Computed values

formula & symmetry & case & experiment & method & remark & E_vac − E_CBM [eV] \\
\hline
ordered Hf0.5Ti0.5O2 (100) surface & I-4m2 & 5.8 Å slab & - & PW91 & doubtful: the cells may differ in a second way, such as a distortion that only some of them made, so their differences needn't come from the stated change & 4.1 \\
SnPtS4 & - & sheet & - & r²SCAN & - & 4.9 \\
barium dichloride & - & (110) slab, thickness ~10 Å, Ca replacing the outermost Ba atoms & - & HSE06@PBE & - & 1.9 \\
Pb2MgSeTe2 (110) surface & I4mm & 6.3 Å slab & - & PBEsol & - & 4.0 \\
SnGeS2Se2 & Pm & sheet, 2 layers & - & PBE+D3 & doubtful & 5.9 \\
caesium iodide (001) surface & Fm-3m & 11.7 Å slab & CsI (Pm-3m): electron affinity 0.1 eV & HSE06+D3(BJ) & - & 1.3 \\
antifluorite dilithium selenide (111) surface & - & 17.2 Å slab & - & LDA & - & 1.7 \\
ordered Ga0.6Al0.4As (100) surface & Imm2 & 8.1 Å slab & - & PBE & - & 4.0 \\
BeSnP2 & - & (110) film, about 10 Å thick (on the ordered crystal's own axes) & - & LDA & - & 4.9 \\
hexagonal diamond Si & P63/mmc & (11-20) surface, 3.8 Å film, hydrogen-capped & - & LDA & - & 2.9 \\
RhTaO4 (110) surface & I41md & 9.5 Å slab & - & BLYP & - & 5.9 \\
ordered Ga0.4In0.6As (11-20) surface & R3m & 4.2 Å slab & - & r²SCAN & - & 3.6 \\
Sc2InN3 (001) surface & Immm & 19.2 Å slab & - & PBEsol & - & 3.3 \\
Sn4S7Se & Cm & sheet, 2 layers & - & PBE+D3(BJ) & doubtful & 5.3 \\
CuPt-ordered In0.5Ga0.5Sb (11-20) surface & R3m & 8.9 Å slab & - & LDA & - & 4.1 \\
AlCl3 & C2/m & sheet, 3 layers & - & r2SCAN+rVV10 & - & 2.2 \\
MgZn4S4Se (11-20) surface & R3m & 7.8 Å slab & - & PBE & - & 3.6 \\
c-boron monoarsenide (110) surface & - & 8.5 Å slab & - & PBE & - & 4.7 \\
Mg2ZnO3 (001) surface & Immm & 18.2 Å slab & - & PBE & - & 2.9 \\
KCaCO3F (11-20) surface & P-6m2 & 5.2 Å slab & - & PBE & - & 1.7 \\
chalcopyrite zinc silicon diphosphide (110) surface & I-42d & 5.7 Å slab & - & PBEsol & - & 5.3 \\
InBAsBi & R3m & (11-20) surface, 4.1 Å film & - & PBE & - & 4.0 \\
MgFeClI2Br & - & isolated sheet & - & LAK & doubtful & 4.8 \\
rock-salt KCl & Fm-3m & (001) surface, 9.4 Å film & KCl (Fm-3m): electron affinity 0.413 eV & PBE & - & 1.2 \\